compound; functional; R(Ga-H), central atom-ligand [angstrom]; R(Ga-I), central atom-ligand [angstrom]; intrinsic atomic orbital charge on the central Ga [e]; QTAIM charge on the central Ga [e]
gaseous GaHI2; PBE0-D3(BJ); 1.539; 2.469; 0.38; 1.13